DFT results

Crystal & Functional & Remark & Result \\
\hline
amorphous Nb$_{0.5}$Si$_{0.5}$O$_{1.37}$N$_{0.59}$/GaN gate stack & r2SCAN & a learned potential made the glass & dielectric film density 3.35 g/cm³; high-frequency dielectric constant of the insulator 3.84 \\
amorphous Al$_{0.5}$Sn$_{0.5}$O$_{1.5}$N$_{0.17}$/GaN gate stack & r2SCAN & a learned potential made the glass & dielectric film density 4.80 g/cm³ \\
amorphous Hf$_{0.8}$B$_{0.2}$O$_{1.9}$/GaN gate stack & r2SCAN & a learned potential made the glass & dielectric film density 7.80 g/cm³; high-frequency dielectric constant of the insulator 3.77 \\
amorphous Al$_x$B$_{1-x}$N (x = 0.7)/GaN gate stack & r2SCAN & a learned potential made the glass & dielectric film density 2.64 g/cm³; high-frequency dielectric constant of the insulator 3.90 \\
amorphous Si$_{0.8}$Zn$_{0.2}$O$_{1.8}$/GaN gate stack & r2SCAN & a learned potential made the glass & dielectric film density 2.58 g/cm³; high-frequency dielectric constant of the insulator 2.26 \\
amorphous Nd$_{0.5}$Zn$_{0.5}$O$_{0.91}$N$_{0.23}$/GaN gate stack & r2SCAN & a learned potential made the glass & dielectric film density 6.18 g/cm³; high-frequency dielectric constant of the insulator 4.65 \\
amorphous Zn$_{0.9}$Hf$_{0.1}$O$_{1.1}$/GaN gate stack & r2SCAN & a learned potential made the glass & dielectric film density 5.95 g/cm³; high-frequency dielectric constant of the insulator 4.16 \\
amorphous Nb$_{0.6}$Al$_{0.4}$O$_{2.1}$/4H-SiC gate stack & r2SCAN & a learned potential made the glass & dielectric film density 3.45 g/cm³; high-frequency dielectric constant of the insulator 3.34 \\
amorphous Ti0.9La0.1O1.95 on GaN & r2SCAN & a learned potential made the glass & dielectric film density 3.78 g/cm³; high-frequency dielectric constant of the insulator 4.61 \\
amorphous Sc$_{0.8}$In$_{0.2}$O$_{1.5}$/4H-SiC gate stack & r2SCAN & a learned potential made the glass & dielectric film density 4.22 g/cm³; high-frequency dielectric constant of the insulator 4.14 \\
amorphous Al$_{0.5}$La$_{0.5}$O$_{1.29}$N$_{0.14}$/GaN gate stack & r2SCAN & a learned potential made the glass & dielectric film density 4.87 g/cm³; high-frequency dielectric constant of the insulator 3.64 \\
amorphous Al0.8Nb0.2O1.7 on GaN & r2SCAN & a learned potential made the glass & dielectric film density 3.11 g/cm³; high-frequency dielectric constant of the insulator 2.87 \\
amorphous Zr0.9Ta0.1O2.05 on GaN & r2SCAN & a learned potential made the glass & dielectric film density 5.50 g/cm³; high-frequency dielectric constant of the insulator 4.39 \\
amorphous Sc$_{0.6}$Si$_{0.4}$O$_{1.7}$/4H-SiC gate stack & r2SCAN & a learned potential made the glass & dielectric film density 2.99 g/cm³; high-frequency dielectric constant of the insulator 3.14 \\
amorphous Hf$_{0.9}$Sr$_{0.1}$O$_{1.9}$/4H-SiC gate stack & r2SCAN & a learned potential made the glass & dielectric film density 8.56 g/cm³; high-frequency dielectric constant of the insulator 3.99 \\
amorphous Ta$_{0.9}$Si$_{0.1}$O$_{2.45}$/4H-SiC gate stack & r2SCAN & a learned potential made the glass & dielectric film density 6.32 g/cm³; high-frequency dielectric constant of the insulator 3.67 \\
amorphous Mg0.5Y0.5O1.07N0.12 on 4H-SiC & r2SCAN & a learned potential made the glass & dielectric film density 4.12 g/cm³; high-frequency dielectric constant of the insulator 3.66 \\
amorphous Y$_{0.9}$Si$_{0.1}$O$_{1.55}$/4H-SiC gate stack & r2SCAN & a learned potential made the glass & dielectric film density 4.81 g/cm³; high-frequency dielectric constant of the insulator 3.65 \\
amorphous Al$_{0.7}$In$_{0.3}$O$_{1.5}$/GaN gate stack & r2SCAN & a learned potential made the glass & dielectric film density 4.17 g/cm³; high-frequency dielectric constant of the insulator 3.09 \\
amorphous Ta0.8Si0.2O2.06N0.23 on 4H-SiC & r2SCAN & a learned potential made the glass & dielectric film density 6.32 g/cm³; high-frequency dielectric constant of the insulator 3.95 \\
amorphous Ta$_{0.6}$Al$_{0.4}$O$_{2.1}$/4H-SiC gate stack & r2SCAN & a learned potential made the glass & dielectric film density 5.59 g/cm³; high-frequency dielectric constant of the insulator 3.30 \\
amorphous Ti$_{0.7}$Nb$_{0.3}$O$_{2.15}$/4H-SiC gate stack & r2SCAN & a learned potential made the glass & dielectric film density 3.27 g/cm³; high-frequency dielectric constant of the insulator 4.10 \\
amorphous YO$_{0.91}$N$_{0.39}$/GaN gate stack & r2SCAN & a learned potential made the glass & dielectric film density 4.78 g/cm³; high-frequency dielectric constant of the insulator 4.55 \\
amorphous P$_{0.8}$In$_{0.2}$O$_{2.3}$/GaN gate stack & r2SCAN & a learned potential made the glass & dielectric film density 2.60 g/cm³; high-frequency dielectric constant of the insulator 2.17 \\
amorphous Nd0.6Sc0.4O1.5 on 4H-SiC & r2SCAN & a learned potential made the glass & dielectric film density 5.56 g/cm³; high-frequency dielectric constant of the insulator 4.06 \\
amorphous Nb$_{0.7}$Ga$_{0.3}$O$_{2.2}$/GaN gate stack & r2SCAN & a learned potential made the glass & dielectric film density 3.64 g/cm³; high-frequency dielectric constant of the insulator 3.44 \\
amorphous Al$_{0.9}$Y$_{0.1}$O$_{1.5}$/GaN gate stack & r2SCAN & a learned potential made the glass & dielectric film density 3.18 g/cm³; high-frequency dielectric constant of the insulator 2.76 \\
amorphous Si$_{0.6}$Sr$_{0.4}$O$_{0.97}$N$_{0.42}$/GaN gate stack & r2SCAN & a learned potential made the glass & dielectric film density 3.36 g/cm³; high-frequency dielectric constant of the insulator 2.89 \\
amorphous B$_2$Si$_2$O$_7$/4H-SiC gate stack & r2SCAN & a learned potential made the glass & dielectric film density 1.89 g/cm³; high-frequency dielectric constant of the insulator 2.02 \\
amorphous Ti$_{0.8}$La$_{0.2}$O$_{1.63}$N$_{0.18}$/4H-SiC gate stack & r2SCAN & a learned potential made the glass & dielectric film density 4.19 g/cm³; high-frequency dielectric constant of the insulator 5.11 \\
amorphous Ge$_{0.9}$Si$_{0.1}$O$_{1.22}$N$_{0.52}$/GaN gate stack & r2SCAN & a learned potential made the glass & dielectric film density 3.94 g/cm³; high-frequency dielectric constant of the insulator 3.21 \\
amorphous Sc$_{0.6}$Al$_{0.4}$O$_{1.5}$/4H-SiC gate stack & r2SCAN & a learned potential made the glass & dielectric film density 3.34 g/cm³; high-frequency dielectric constant of the insulator 3.52 \\